Calculated properties

Within r2SCAN+SOC, the (001) face of TaW5Mo6 (Immm, no. 71) (thickness t = 6.7 Å) is found to have a DOS within ~0.2 eV of E_F of 0.802 states/eV per atom. Within MS0, a nanosheet of TaPtSe3Te (Cm, no. 8) (layer count 1) is found to have a DOS within ~0.2 eV of E_F of 0.581 states/eV per atom. Within PBEsol, the (10-10) face of Sc3Rh4Zn (R-3m, no. 166) (thickness t = 3.8 Å) is found to have a DOS within ~0.2 eV of E_F of 0.551 states/eV per atom. Within r²SCAN, the (001) face of CaPd4Ge2 (P42/mnm, no. 136) (thickness t = 9.6 Å) is found to have a DOS within ~0.2 eV of E_F of 0.609 states/eV per atom. Within HISS, the (110) surface of Zr4FeGa (P4/mcc) (4.6 Å film) is found to have a DOS within ~0.2 eV of E_F of 0.893 states/eV per atom. The (100) face of RuPt4Pd3 (I4/mmm, no. 139) (thickness t = 9.7 Å) was studied in r²SCAN, where its DOS within ~0.2 eV of E_F equals 1.587 states/eV per atom. Within r2SCAN+SOC, the (0001) face of PtPd3Bi8 (R-3, no. 148) (thickness t = 7.8 Å) (remark: doubtful) is found to have a DOS within ~0.2 eV of E_F of 0.425 states/eV per atom. A (100) film of VZnGa2 (about 9 Å thick, with Mo for the outermost V) was studied in HSE06, where its DOS within ~0.2 eV of E_F equals 0.361 states/eV per atom, its spin polarization near the Fermi level equals -20.85 % and its largest local magnetic moment (spin contribution) equals 1.882 μ_B. Within PBEsol, the (100) face of Y2Al3Si2 (C2/m, no. 12) (thickness t = 19.8 Å) is found to have a DOS within ~0.2 eV of E_F of 0.430 states/eV per atom. Within optB88-vdW, the (101) surface of FeIr3Ga2 (P4/mmm) (5.7 Å film) is found to have a DOS within ~0.2 eV of E_F of 0.569 states/eV per atom, a spin polarization near the Fermi level of -18.86 % and a largest local magnetic moment (spin contribution) of 3.004 μ_B. Within GAM, the (10-10) face of CrRh2 (P63/mmc, no. 194) (thickness t = 9.2 Å) (remark: doubtful) is found to have a DOS within ~0.2 eV of E_F of 1.143 states/eV per atom, a spin polarization near the Fermi level of 0.57 % and a largest local magnetic moment (spin contribution) of 2.888 μ_B. Ca2RhGeSn (C2/m, no. 12) was studied in HSE06, where its DOS within ~0.2 eV of E_F equals 0.310 states/eV per atom.